DFT results

rev-vdW-DF2//r2SCAN+rVV10 predicts that a full inhibitor layer of butyltrihydroxysilane (bound by Si(nBu)(OH)3 → SiC4H11O3* + ½ H2) on bare TiN(100) slab (1.78 nm² cell, 5.6 molecules per nm²) (remark: r2SCAN+rVV10 missed its lab check on layers' densities and losses; its electronic state is in doubt) has a mean reaction energy per molecule of -2.69 eV and a re-adsorption reaction energy of the least strongly bound molecule of -2.67 eV.

rev-vdW-DF2//r2SCAN+rVV10 gives a full inhibitor layer of 3-hexyne (bound by hexyne → C6H9* + ½ H2) on bare Ru(0001) surface (1.57 nm² cell, 3.2 molecules per nm²) (remark: r2SCAN+rVV10 missed its lab check on layers' densities and losses) a mean reaction energy per molecule of -2.43 eV and a re-adsorption reaction energy of the least strongly bound molecule of -1.17 eV.

RPBE//r2SCAN+rVV10 gives a full inhibitor layer of butylamine (bound by BuNH2 → C4H10N* + ½ H2) on bare Cu(111) (1.48 nm² cell, 6.1 molecules per nm²) (remark: r2SCAN+rVV10 missed its lab check on layers' densities and losses; the full layer is unfavourable at 200 °C and 100 Pa) a mean reaction energy per molecule of 1.19 eV and a re-adsorption reaction energy of the least strongly bound molecule of 1.61 eV.

HSE06-D3(BJ)//r2SCAN+rVV10 predicts that a full inhibitor layer of (diethylamino)trimethylsilane (bound by SiMe3(NEt2) + H* → SiC3H9* + C4H11N) on amorphous HfO2 surface bearing 6.7 OH groups per nm² (1.19 nm² cell, 2.5 molecules per nm²) (remark: r2SCAN+rVV10 missed its lab check on layers' densities and losses; one patch of a glass that a learned potential made) has a mean reaction energy per molecule of -1.09 eV and a re-adsorption reaction energy of the least strongly bound molecule of -0.92 eV.

r2SCAN+rVV10 gives a full inhibitor layer of butylsilane (bound by SiH3(nBu) + H* → SiC4H11* + H2) on amorphous Al2O3 surface bearing 7.2 OH groups per nm² (1.11 nm² cell, 2.7 molecules per nm²) (remark: this method missed its lab check on layers' densities and losses; one patch of a glass that a learned potential made; sensitive to the site; the slab has a lower form) a mean reaction energy per molecule of -1.44 eV and a re-adsorption reaction energy of the least strongly bound molecule of -1.21 eV.

optB88-vdW//r2SCAN+rVV10 gives a full inhibitor layer of benzoic acid (bound by PhCOOH → C7H5O2* + ½ H2) on bare W(110) surface (1.48 nm² cell, 2.0 molecules per nm²) (remark: r2SCAN+rVV10 missed its lab check on layers' densities and losses) a mean reaction energy per molecule of -3.90 eV and a re-adsorption reaction energy of the least strongly bound molecule of -4.06 eV.

r2SCAN+rVV10 gives a full inhibitor layer of aniline (bound by aniline → C6H6N* + ½ H2) on bare WC(0001), ending in W (0.88 nm² cell, 3.4 molecules per nm²) (remark: this method missed its lab check on layers' densities and losses; another form of the layer is likelier) a mean reaction energy per molecule of -1.55 eV and a re-adsorption reaction energy of the least strongly bound molecule of -1.07 eV.

r2SCAN+rVV10 predicts that a full inhibitor layer of phenol (bound by phenol → C6H5O* + ½ H2) on bare Mo(110) surface (1.54 nm² cell, 2.6 molecules per nm²) (remark: this method missed its lab check on layers' densities and losses) has a mean reaction energy per molecule of -3.37 eV and a re-adsorption reaction energy of the least strongly bound molecule of -2.99 eV.

r2SCAN+rVV10 gives a full inhibitor layer of trimethoxy(propyl)silane (bound by Si(nPr)(OMe)3 + H* → SiC5H13O2* + CH4O) on amorphous WO3 with 4.1 OH per nm² (a model of tungsten's native oxide) (1.46 nm² cell, 2.0 molecules per nm²) (remark: this method missed its lab check on layers' densities and losses; one patch of a glass that a learned potential made) a mean reaction energy per molecule of -0.76 eV and a re-adsorption reaction energy of the least strongly bound molecule of -0.73 eV.

optB88-vdW//r2SCAN+rVV10 predicts that a full inhibitor layer of bis(dimethylamino)dimethylsilane (bound by SiMe2(NMe2)2 + H* → SiC4H12N* + C2H7N) on amorphous Ta2O5 surface bearing 4.7 OH groups per nm² (1.27 nm² cell, 3.1 molecules per nm²) (remark: r2SCAN+rVV10 missed its lab check on layers' densities and losses; one patch of a glass that a learned potential made; the slab has a lower form) has a mean reaction energy per molecule of -1.36 eV and a re-adsorption reaction energy of the least strongly bound molecule of -1.01 eV.

optB88-vdW//r2SCAN+rVV10 gives a full inhibitor layer of (dimethylamino)trimethylsilane (bound by SiMe3(NMe2) → SiC5H14N* + ½ H2) on bare Pt(111) surface (1.67 nm² cell, 1.8 molecules per nm²) (remark: r2SCAN+rVV10 missed its lab check on layers' densities and losses) a mean reaction energy per molecule of -1.13 eV and a re-adsorption reaction energy of the least strongly bound molecule of -1.02 eV.

rev-vdW-DF2//r2SCAN+rVV10 gives a full inhibitor layer of acetic acid (bound by AcOH + OH* → C2H3O2* + H2O) on monoclinic ZrO2(-111), hydroxylated (4.5 bridging OH per nm²) (1.33 nm² cell, 4.5 molecules per nm²) (remark: r2SCAN+rVV10 missed its lab check on layers' densities and losses) a mean reaction energy per molecule of -0.72 eV and a re-adsorption reaction energy of the least strongly bound molecule of -0.17 eV.

optB88-vdW//r2SCAN+rVV10 predicts that a full inhibitor layer of butanethiol (bound by BuSH + NH2* → C4H9S* + NH3) on (NH2 + H)/Si(100)-(2×1) (1 NH2 and 1 H per dimer, all NH2 on the same side of the row) (1.18 nm² cell, 3.4 molecules per nm²) (remark: r2SCAN+rVV10 missed its lab check on layers' densities and losses; this layer may not form) has a mean reaction energy per molecule of -0.70 eV and a re-adsorption reaction energy of the least strongly bound molecule of -0.64 eV.

rev-vdW-DF2//r2SCAN+rVV10 predicts that a full inhibitor layer of (dimethylamino)trimethylsilane (bound by SiMe3(NMe2) + H* → SiC3H9* + C2H7N) on hydroxylated hexagonal La2O3(0001), with 10.0 OH per nm² (1.20 nm² cell, 2.5 molecules per nm²) (remark: r2SCAN+rVV10 missed its lab check on layers' densities and losses; the slab has a lower form; this layer may not form) has a mean reaction energy per molecule of -1.03 eV and a re-adsorption reaction energy of the least strongly bound molecule of -1.07 eV.

optB88-vdW//r2SCAN+rVV10 gives a full inhibitor layer of aniline (bound by aniline → C6H6N* + H*) on bare C54-TiSi2(001) (1.57 nm² cell, 4.5 molecules per nm²) (remark: r2SCAN+rVV10 missed its lab check on layers' densities and losses; the full layer is bonded otherwise than a lone molecule; the slab has a lower form) a mean reaction energy per molecule of -1.52 eV and a re-adsorption reaction energy of the least strongly bound molecule of -1.21 eV.

r2SCAN+rVV10 gives a full inhibitor layer of aniline (bound by aniline + OH* → C6H6N* + H2O) on amorphous SiO2 surface bearing 4.1 OH groups per nm² (1.45 nm² cell, 3.4 molecules per nm²) (remark: this method missed its lab check on layers' densities and losses; one patch of a glass that a learned potential made; the full layer is unfavourable at 200 °C and 100 Pa; the slab has a lower form; this layer may not form) a mean reaction energy per molecule of 0.20 eV and a re-adsorption reaction energy of the least strongly bound molecule of 0.29 eV.

HSE06-D3(BJ)//r2SCAN+rVV10 predicts that a full inhibitor layer of butanethiol (bound by BuSH + NH2* → C4H9S* + NH3) on amorphous Si3N4 surface with 4.3 NH2 nm⁻² and 4.3 NH nm⁻² (1.16 nm² cell, 2.6 molecules per nm²) (remark: r2SCAN+rVV10 missed its lab check on layers' densities and losses; one patch of a glass that a learned potential made; the slab has a lower form; this layer may not form) has a mean reaction energy per molecule of -0.54 eV and a re-adsorption reaction energy of the least strongly bound molecule of -0.56 eV.